Simulation summary

## HgSb4S8 (C2/c)
r²SCAN+rVV10, corrected for spin-orbit coupling results
formation energy: -0.29 eV/atom

## antifluorite lithium selenide (Fm-3m, #225)
optB86b-vdW results
formation energy: -1.30 eV/atom
experiment: formation enthalpy = -401.8 kJ/mol

## α-diplatinum silicide
optB86b-vdW results
formation energy: -0.67 eV/atom
experiment: formation enthalpy = -213.4 kJ/mol

## half-Heusler ZrNiSn (F-43m)
r²SCAN+rVV10 results
formation energy: -0.77 eV/atom